DFT results

Compound & Space group & Case & lab value & Theory & Remark & Result \\
\hline
TaNbCN & Pmm2, #25 & - & - & rev-vdW-DF2 & - & density of electronic states g(E) within roughly 0.4 eV on either side of the Fermi level 0.507 states/eV per atom \\
Hf$_3$Zr$_2$S$_{10}$ & C2/m, #12 & 2D sheet, thickness 1 layer & - & PET-MAD-S 1.6+D3(BJ) (machine-learned potential) & - & E$_{form}$ -1.82 eV atom⁻¹ \\
ilmenite-type nickel titanium oxide & - & Fe$_{Ni}$ center, Fe doping level: 25% & - & HSE06 hybrid DFT & not the ground state & calculated energy of the lowest unoccupied state relative to the highest occupied state 1.981 eV; net spin magnetization integrated over the cell 10 μ_B; largest atomic spin magnetic moment 3.673 μ_B \\
L11 PtCu & R-3m, #166 & - & - & AM05 & - & density of electronic states g(E) within roughly 0.2 eV on either side of the Fermi level 0.452 states/eV per atom; average Fermi velocity 7.123 10⁵ m/s \\
LaNiZnSi(100) surface & Cmmm, #65 & 4.2 Å slab & - & r2SCAN meta-GGA & doubtful: it includes the strain energy of another functional's geometry & surface energy σ 1.19 J/m2 \\
stishovite (silicon dioxide) & - & (001) facet, 5.4 Å slab & SiO2 (amorphous): electron affinity = 0.9 eV (300 K, approximate) & HSE06@PBE & - & electron affinity (EA) 3.07 eV \\
ZnHgTe$_2$ & P-4m2, #115 & - & - & PBE+D4 & - & average volume per atom 31.5 Å^3/atom \\
TaSiC$_2$ & R3m, #160 & - & - & MACE-MPA-0 (machine-learned potential) & without LO-TO splitting & highest phonon wavenumber at q = 0 (without LO–TO splitting) 645 cm^-1 \\
Cd3HgSTe3 & P3m1 & - & - & DFT (PBEsol) & - & bulk elastic modulus 44 GPa \\
HfVSi$_4$(010) surface & Amm2, #38 & 7.1 Å slab & - & SevenNet-l3i5 (machine-learned potential) & - & surface energy σ 1.98 J/m2 \\
HfZrCl$_8$ & P2, #3 & - & - & PBE+D3(BJ) & - & G$_{Hill}$ 6.49 GPa; Young's modulus (Voigt–Reuss–Hill average) 16.40 GPa; highest Gamma-point phonon wavenumber of the calculated cell 392.5 cm^-1; excess enthalpy over a mechanical mixture of P2/c HfCl$_4$ and P2/c ZrCl$_4$ -0.109 meV/atom \\
tungsten tetraboride (WB$_4$) & Immm, #71 & neutral H$_{i}$ center, 40-atom simulation cell, W-rich chemical potentials & - & PET-MAD-S 1.6 (machine-learned potential) & - & formation energy E$_f$ 1.57 eV \\
Pb6SeTe5 & P-3m1 & (10-10) surface, 3.9 Å film & - & DFT (PBEsol) & - & ionisation energy 4.50 eV \\
B2 cobalt monoaluminide(110) surface & - & 12.0 Å slab & - & r2SCAN meta-GGA & - & work function 4.92 eV \\
wurtzite aluminium nitride(10-10) surface & - & 5.4 Å slab & bulk AlN (wurtzite, P63mc): band gap = 6.0 eV (300 K) & HSEsol & - & calculated energy band gap 3.68 eV \\
NiAs-type magnesium sulphide & - & Mn$_{Mg}$ center, substitution level 1/18 & - & DFT (PBEsol) & - & lattice constant a 3.624 angstrom; c lattice constant 6.119 angstrom; average distance from the dopant site to its 6 nearest neighbors 2.577 angstrom; relative change in volume per atom -0.267 % \\
MgZn$_4$S$_4$Se & R3m, #160 & - & - & DFT (PBE) & - & calculated E$_g$ (direct) 1.705 eV \\
W2Ti2C3Si & P-3m1 & Nb substituting for W (6-fold site), 8.33% Nb & - & r2SCAN meta-GGA & - & lattice constant a 3.079 angstrom; c lattice constant 22.49 angstrom; average distance from the dopant site to its 6 nearest neighbors 2.216 angstrom; relative change in volume per atom 0.286 % \\
WSeTe & P-3m1, #164 & 2D sheet, 2-layer-thick film & - & HSE06@PBE & - & calculated energy band gap 1.34 eV \\
antimony sulfide iodide (SbSI) & Pnma, #62 & neutral I$_{S}$ center, 24-atom simulation cell, with respect to the elemental phases & - & DFT-LDA & doubtful: it includes the strain energy of another functional's geometry & formation energy E$_f$ 0.86 eV \\
InGaS$_2$ & R3m, #160 & 2D sheet, thickness 1 layer & - & DFT-LDA & doubtful & ionisation energy 6.25 eV \\
WGeSi(001) surface & Cmcm, #63 & 4.6 Å slab & - & DFT-LDA & - & surface energy σ 2.20 J/m2 \\
Ge$_6$Si$_5$C & P3m1, #156 & neutral V$_{Ge}$ center (site 2 of 6), 36-atom simulation cell & - & DFT (PBEsol) & - & mean outward displacement of first-shell atoms from the defect site -0.442 angstrom; largest displacement of a host atom 0.500 angstrom \\
Nb$_2$AsP & Pmm2, #25 & - & - & PET-OMAD-S (machine-learned potential) & without LO-TO splitting & highest phonon wavenumber at q = 0 (without LO–TO splitting) 363 cm^-1 \\